Computed values

With DFT (LDA), we obtain for Si3N (P6_322) a D(E) averaged from about 0.2 eV below to about 0.2 eV above EF of 0.426 states/eV per atom.
Calculations on BaTlSe6I (P-6m2) with DFT-r2SCAN (remark: doubtful) yield a D(E) averaged from about 0.2 eV below to about 0.2 eV above EF of 0.282 states/eV per atom.
With DFT-HSE06, we obtain for La2Al2Se (R-3m) a D(E) averaged from about 0.2 eV below to about 0.2 eV above EF of 0.316 states/eV per atom, a Hill shear modulus of 46.15 GPa, a VRH Young's modulus of 112.2 GPa, a second-order elastic constant C11 of 144.2 GPa, a second-order elastic constant C12 of 35.86 GPa and a second-order elastic constant C13 of 40.44 GPa.
Calculations on ordered Hf0.5Zr1.5Cu (P4mm) with AM05 yield a D(E) averaged from about 0.2 eV below to about 0.2 eV above EF of 0.592 states/eV per atom.
With DFT-HSE06, we obtain for In5PBi2Sb2 (C2/m) a D(E) averaged from about 0.2 eV below to about 0.2 eV above EF of 0.357 states/eV per atom.
Calculations on VWCN (P3m1) with DFT (LDA) yield a D(E) averaged from about 0.2 eV below to about 0.2 eV above EF of 0.233 states/eV per atom and an average electron speed at the Fermi level of 2.680 10⁵ m/s.
Calculations on CuZn2Al (I-4m2) with DFT-r2SCAN yield a D(E) averaged from about 0.2 eV below to about 0.2 eV above EF of 0.302 states/eV per atom, an average electron speed at the Fermi level of 11.25 10⁵ m/s, an intraband plasma frequency ωp (isotropic average) of 9.135 eV, a bare in-plane plasma frequency ωp,ab of 9.328 eV, a Drude plasma energy ħω_p along the c axis of 8.736 eV and a direction-averaged resistivity scaling figure of merit (ρ0λ) of 7.532 10⁻¹⁶ Ω m².
With DFT-PBEsol, we obtain for Al2BiPTe4 (P2/m) a D(E) averaged from about 0.2 eV below to about 0.2 eV above EF of 0.440 states/eV per atom, a Hill shear modulus of 18.38 GPa, a VRH Young's modulus of 49.64 GPa, a νH of 0.350, a polycrystalline P-wave velocity of 3.521 km s⁻¹ and a vt (polycrystal) of 1.691 km s⁻¹.
With DFT (LDA), we obtain for Ru2Al3 (I4/mmm) a D(E) averaged from about 0.2 eV below to about 0.2 eV above EF of 0.265 states/eV per atom.
Calculations on ordered Hf0.5Zr0.5Pd2 (F-43m) with WC yield a D(E) averaged from about 0.2 eV below to about 0.2 eV above EF of 0.951 states/eV per atom.
Calculations on Zr3N2 (R-3m) (uniaxial strain ε = +1.2% along [1-100]) with HSEsol yield a D(E) averaged from about 0.2 eV below to about 0.2 eV above EF of 0.310 states/eV per atom, a strain energy of 2.222 meV atom⁻¹ and a uniaxial normal stress (compression negative) of 4.209 GPa.
Calculations on ZrAgNi4 (F-43m) with DFT-HSE06 yield a D(E) averaged from about 0.2 eV below to about 0.2 eV above EF of 0.403 states/eV per atom.